Simulation summary

Compound	Symmetry	Case	Functional	Remark	Result	observed
Mg<sub>2</sub>HgZnTe<sub>4</sub>	Pmm2	+1.6% biaxial strain in the (100) plane, other dimensions held	r2SCAN	-	E<sub>strained</sub> − E<sub>unstrained</sub> 4.837 meV/atom; mean biaxial stress (tension positive) 1.423 GPa	-
GaAs	P4<sub>2</sub>/mnm	+2.4% biaxial strain in the (001) plane	LDA (VWN)	-	calculated band gap E<sub>g</sub> 0.00 eV	unstrained GaAs (cubic, F-43m): band gap 1.4 eV (298 K)
Fr<sub>2</sub>CuAgTiTe<sub>4</sub>	C222	-	HISS+SOC	-	wavenumber of the lowest-lying optical phonon at the Brillouin zone centre (negative if imaginary) 23.11 cm^-1	-
Ga<sub>2</sub>PBi	I-42d	-	HSE06	-	E<sub>f</sub> -0.22 eV atom⁻¹	-
Pb<sub>2</sub>SeTe	I-42d	-	PET-OMat-S (machine-learned potential)	-	V/N 44.9 Å³ per atom	-
ThNF	R-3m	-	optPBE-vdW	-	V/N 16.0 Å³ per atom	-
Mn<sub>3</sub>Ge	I4/mmm	+1% biaxial strain in the (100) plane, other dimensions held	r2SCAN	not the ground state	wavenumber of the lowest-lying optical phonon at the Brillouin zone centre (negative if imaginary) 197.7 cm^-1	-
Nb<sub>2</sub>CrZn	P4/mmm	-	r2SCAN	doubtful	average electron speed at the Fermi level 3.589 10⁵ m/s	-